Aluminum-site zinc in YAl<sub>2</sub>N<sub>3</sub> (Cmc2<sub>1</sub>, orthorhombic) (12.5% Zn) was studied in PBEsol (remark: doubtful: the moment doesn't fit the electron count, so bands are partly filled on this k-mesh), where its net spin moment of the cell equals 0.789 μB and its largest spin moment on one atom equals 0.136 μB. P substituting for O (next to 1 Zr) in Pb2ZrTiO6 (P4mm) (16.7% P) was studied in HSE06 (remark: doubtful), where its net spin moment of the cell equals 0.997 μB.